Computed values

- molybdenum mononitride [I4/mmm, No. 139]: PET-OMat-S (machine-learned potential) (remark: doubtful: it includes the strain energy of another functional's geometry) relative energy E<sub>rel</sub> vs. the NiAs-type polymorph 224.2 meV atom⁻¹